Simulation summary

CdCaS2O8 (#38), (010) surface, 6.9 Å thick | vdW-DF2 | E_vac − E_VBM 7.83 eV
SnCoAg2 (#129), (100) surface, 8.2 Å thick | PBEsol | WF 4.52 eV
SrBa2O3 (#164), neutral Cu interstitial, 24-atom supercell | PBE | largest atomic shift in the host crystal 0.637 Å
GaAsP2Se6 (#146), freestanding sheet, number of layers: 1 | rVV10 | mean nearest-neighbor separation 2.384 Å | thickness excluding van der Waals radii 3.634 Å | cell parameter a 6.731 Å
Fe8CrMnB4Si2 (#87) | LDA (remark: doubtful: it includes the strain energy of another functional's geometry) | E_f -0.43 eV/atom
Cs6TeSF2 (#225) | RPBE | hole effective mass mh* harmonically averaged over directions 1.217 mₑ | VRH shear modulus G 8.50 GPa | polycrystalline Young's modulus (Hill) 21.52 GPa | largest normal-mode wavenumber at the simulation cell's Brillouin-zone center 192.8 cm-1
Al3NiRu (#107) | PBEsol | DOS near EF (about ±0.2 eV) 0.312 states/eV per atom
Hf2N2S (#194), P-on-S substitution, 1 in every 6 substituted | SevenNet-l3i5 (machine-learned potential) | substitutional energy 1.46 eV
cadmium tin phosphide (CdSnP2) (#160), Bi-on-Sn substitution, 1 in every 7 substituted | LDA (remark: doubtful) | DOS near EF (about ±0.4 eV) 0.200 states/eV per atom
bismuth telluride (Bi2Te3) (#166) | r2SCAN | calculated energy gap 0.46 eV [measured: band gap 0.13 eV (tetradymite-type, 300 K)]
α-VSr2O4 (#139), (001) surface, 12.6 Å thick | r2SCAN (remark: doubtful: it includes the strain energy of another functional's geometry) | surface formation energy 0.73 J m-2
GaZnPS (#160) | PBE | V/N 21.0 Å3/atom